First-principles data

Crystal & Space group & System & Theory & Result \\
\hline
InAl5P4Sb2 & P3m1 & Se substituting for Sb (next to 1 Al and 3 In), 1 in 6 & HSE06 & near-Fermi-level density of states (DOS, window half-width ≈ 0.4 eV) 0.162 states/eV per atom \\
trigonal Ru₂Co₇Cu₇ & #156 & Fe-on-Co substitution (site 6 of 7), 14.3% Fe & HSE06 & near-Fermi-level density of states (DOS, window half-width ≈ 0.4 eV) 0.369 states/eV per atom; electron spin polarization in an energy window around E_F -13.69 %; total spin moment per cell 15.13 μ_B; maximum local spin moment 3.243 μ_B \\
Mg8ScPt6 & R-3 & - & r2SCAN+SOC & near-Fermi-level density of states (DOS, window half-width ≈ 0.4 eV) 0.387 states/eV per atom \\
cubic SrPd₄In & #216 & Cu-on-Pd substitution, 1 in 16 & TM & near-Fermi-level density of states (DOS, window half-width ≈ 0.4 eV) 0.437 states/eV per atom \\
P-Ti₃AlC & - & Ga-on-Ti substitution, 1 in 24 & r2SCAN+SOC & near-Fermi-level density of states (DOS, window half-width ≈ 0.4 eV) 0.636 states/eV per atom \\
tetragonal Hf₂Pd₉Bi & #123 & neutral Pd vacancy (site 3 of 4), 24-atom cell & HISS & near-Fermi-level density of states (DOS, window half-width ≈ 0.4 eV) 0.310 states/eV per atom \\
tetragonal RuZn₄Cd₂ & #139 & - & LDA & near-Fermi-level density of states (DOS, window half-width ≈ 0.4 eV) 0.364 states/eV per atom \\
orthorhombic ZrMo₃S₈ & #44 & P-on-S substitution (site 2 of 4), 1 in 16 & r2SCAN+D3(BJ) & near-Fermi-level density of states (DOS, window half-width ≈ 0.4 eV) 0.320 states/eV per atom \\
monoclinic WSn₃S₅Se₃ & #8 & neutral Se vacancy (site 2 of 3), 24-atom cell & r2SCAN & near-Fermi-level density of states (DOS, window half-width ≈ 0.4 eV) 0.061 states/eV per atom \\
orthorhombic Sc₃ZnC & #63 & - & PBEsol & near-Fermi-level density of states (DOS, window half-width ≈ 0.4 eV) 0.985 states/eV per atom; VRH shear modulus G 41.30 GPa; isotropic Young's modulus in the Voigt–Reuss–Hill (VRH) scheme 106.4 GPa; VRH Poisson's ratio 0.289; longitudinal acoustic velocity (polycrystalline average) 5.870 km s⁻¹; transverse acoustic velocity v_T in polycrystalline form 3.199 km s⁻¹ \\
rock-salt ScP & Fm-3m & Se substituting for P, 1 in 27 & r2SCAN+SOC & near-Fermi-level density of states (DOS, window half-width ≈ 0.4 eV) 0.117 states/eV per atom \\
trigonal Ag₂Cu & #164 & neutral Cu vacancy (12-fold site), 36-atom cell & PBEsol & near-Fermi-level density of states (DOS, window half-width ≈ 0.4 eV) 0.282 states/eV per atom \\
rhombohedral Ta₃Ti₂C₅ & #166 & neutral Ta vacancy (site 2 of 2), 40-atom cell & BEEF-vdW & near-Fermi-level density of states (DOS, window half-width ≈ 0.4 eV) 0.248 states/eV per atom \\
tetragonal Ba₂CoAgN & #123 & - & WC & near-Fermi-level density of states (DOS, window half-width ≈ 0.4 eV) 0.544 states/eV per atom \\
monoclinic Ta₂Nb₂C₅ & #8 & - & LDA & near-Fermi-level density of states (DOS, window half-width ≈ 0.4 eV) 0.388 states/eV per atom \\
trigonal Ba₃RuFe₂O₉ & #164 & - & OFR2 & near-Fermi-level density of states (DOS, window half-width ≈ 0.4 eV) 0.412 states/eV per atom; electron spin polarization in an energy window around E_F 28.20 %; maximum local spin moment 3.202 μ_B \\
tetragonal ditantalum silicide & #140 & Au-on-Si substitution, 1 in 8 & vdW-DF & near-Fermi-level density of states (DOS, window half-width ≈ 0.4 eV) 0.605 states/eV per atom \\
A15 Nb₃Au & - & Sb-on-Nb substitution, 8.33% Sb & HSE06 & near-Fermi-level density of states (DOS, window half-width ≈ 0.4 eV) 0.749 states/eV per atom \\
PdPt7Sn & Imm2 & - & PBEsol & near-Fermi-level density of states (DOS, window half-width ≈ 0.4 eV) 0.959 states/eV per atom; alloy formation enthalpy from the I4/mmm parent compounds Pd₈Sn and Pt₈Sn -0.368 meV/atom \\
cubic TiNbMo₂ & #216 & neutral Ti on the Mo site (next to 4 Mo and 4 Ti), 32-atom cell & MS-B86bl & near-Fermi-level density of states (DOS, window half-width ≈ 0.4 eV) 1.166 states/eV per atom \\
half-Heusler ErAuSn & #216 & - & PBEsol+SOC & near-Fermi-level density of states (DOS, window half-width ≈ 0.4 eV) 1.993 states/eV per atom; maximum local spin moment 2.422 μ_B; max. abs. orbital moment on a single atom 3.337 μ_B \\
tetragonal Cu₃AsSe₄ & #121 & S-on-Se substitution, 1 in 16 & BEEF-vdW & near-Fermi-level density of states (DOS, window half-width ≈ 0.4 eV) 0.383 states/eV per atom \\
monoclinic BaSbAs₂ & #12 & Pb-on-Sb substitution, 1 in 8 & PBEsol & near-Fermi-level density of states (DOS, window half-width ≈ 0.4 eV) 0.176 states/eV per atom \\
Ba2SrAu & P4/mmm & Ca substituting for Ba, 1 in 16 & PBEsol & near-Fermi-level density of states (DOS, window half-width ≈ 0.4 eV) 1.014 states/eV per atom \\